First-principles data

Compound; Space group; System; Theory; Result; experimental value
Cu(NO3)2; P-1; -; GGA-PBEsol; density ρ 2.66 g/cm^3; -
K3LiSiS4; C2; -; GGA-PBE; "density ρ 1.94 g/cm^3; formation energy ΔEcp relative to the most competing phases -30 meV/atom; cohesive energy per atom 3.54 eV per atom"; -
B2O3; Cm; -; r2SCAN+rVV10; "density ρ 2.39 g/cm^3; cohesive energy per atom 6.76 eV per atom"; "B2O3 (amorphous): density = 1.81 g/cm³ (298 K); B2O3 (phase not stated): cohesive energy = 3145.7 kJ/mol (298.15 K, enthalpy of atomisation at 298 K)"
KHTeOF4; P21; -; r2SCAN+rVV10; "density ρ 3.64 g/cm^3; formation energy ΔEcp relative to the most competing phases 0 meV/atom; cohesive energy per atom 3.74 eV per atom"; -
ZrMn2B2C; Cmmm; -; GGA-PBE; "density ρ 6.49 g/cm^3; cohesive energy per atom 6.20 eV per atom; N(EF) 0.51 per eV per atom"; -
Pd6In2Si; P-62m; -; r²SCAN; "density ρ 10.31 g/cm^3; formation energy ΔEcp relative to the most competing phases 18 meV/atom; cohesive energy per atom 4.38 eV per atom; N(EF) 0.36 per eV per atom"; -
Ruddlesden–Popper K2NiF4; -; -; r2SCAN+rVV10; "density ρ 3.45 g/cm^3; formation energy ΔEcp relative to the most competing phases -5 meV/atom; cohesive energy per atom 4.24 eV per atom"; -
Mo2MnB4; Immm; -; r²SCAN; "density ρ 7.31 g/cm^3; formation energy ΔEcp relative to the most competing phases 98 meV/atom; cohesive energy per atom 5.99 eV per atom; N(EF) 0.36 per eV per atom"; -
ThAsN; P4/nmm; no spin; r2SCAN+rVV10; "density ρ 8.48 g/cm^3; cohesive energy per atom 6.27 eV per atom; N(EF) 0.224 per eV per atom"; -
PbF4; I41/amd; -; r2SCAN+rVV10; "density ρ 7.31 g/cm^3; cohesive energy per atom 3.44 eV per atom"; "PbF4 (I4/mmm): cohesive energy = 3.02 eV per atom (heats of formation); PbF4 (tetragonal, I4/mmm): density = 6.7 g/cm³ (298 K)"
NbI4; Cc; -; r2SCAN+rVV10; "density ρ 5.57 g/cm^3; formation energy ΔEcp relative to the most competing phases 43 meV/atom; cohesive energy per atom 3.05 eV per atom"; NbI4 (Cmc21): density = 5.6 g/cm³
LiB3CO3; C2; -; r²SCAN; "density ρ 2.79 g/cm^3; formation energy ΔEcp relative to the most competing phases 122 meV/atom; cohesive energy per atom 6.27 eV per atom"; -
V5Fe2B12; Immm; -; GGA-PBE; "density ρ 5.52 g/cm^3; formation energy ΔEcp relative to the most competing phases 1 meV/atom; cohesive energy per atom 6.56 eV per atom; N(EF) 0.49 per eV per atom"; -
MgCo3O6; C2/m; -; r2SCAN+U; "density ρ 5.04 g/cm^3; formation energy ΔEcp relative to the most competing phases 68 meV/atom"; -
Tl2CdO4; Fd-3m; -; r²SCAN; "density ρ 9.11 g/cm^3; cohesive energy per atom 3.28 eV per atom; N(EF) 0.008 per eV per atom"; -
MoCr2C2; Cmcm; no spin; r²SCAN; "density ρ 7.66 g/cm^3; cohesive energy per atom 5.45 eV per atom; N(EF) 0.646 per eV per atom"; -
Nb2VOs3; P63/mmc; -; r²SCAN; "density ρ 14.35 g/cm^3; formation energy ΔEcp relative to the most competing phases 47 meV/atom; cohesive energy per atom 7.22 eV per atom; N(EF) 1.12 per eV per atom"; -
Bi4TeS2; R3m; -; r²SCAN; "density ρ 7.72 g/cm^3; formation energy ΔEcp relative to the most competing phases 27 meV/atom; cohesive energy per atom 2.72 eV per atom; N(EF) 0.04 per eV per atom"; Bi4TeS2 (joséite, R-3m): density = 8.18 g/cm³ (measured on natural mineral)
Li5PCl2; R-3m; -; r²SCAN; "density ρ 1.57 g/cm^3; formation energy ΔEcp relative to the most competing phases 116 meV/atom; cohesive energy per atom 3.05 eV per atom"; -
rhombohedral La2NiMnO6; R-3; -; r²SCAN; "density ρ 7.01 g/cm^3; formation energy ΔEcp relative to the most competing phases -45 meV/atom; cohesive energy per atom 6.12 eV per atom"; -
ThScAs; I4/mmm; -; r²SCAN; "density ρ 8.10 g/cm^3; formation energy ΔEcp relative to the most competing phases 68 meV/atom; cohesive energy per atom 5.29 eV per atom; N(EF) 0.86 per eV per atom"; -
LuHSe; P-6m2; -; r2SCAN+rVV10; "density ρ 9.17 g/cm^3; formation energy ΔEcp relative to the most competing phases -109 meV/atom"; -
NbCrSi; P-62m; no spin; r²SCAN; "density ρ 6.90 g/cm^3; cohesive energy per atom 5.31 eV per atom; N(EF) 0.53 per eV per atom"; NbCrSi (Fe2P type, P-62m): density = 6.6 g/cm³ (direct density measurement)
LuCo2Si2; I4/mmm; -; r²SCAN; "density ρ 8.34 g/cm^3; formation energy ΔEcp relative to the most competing phases -92 meV/atom; cohesive energy per atom 5.37 eV per atom; N(EF) 0.39 per eV per atom"; -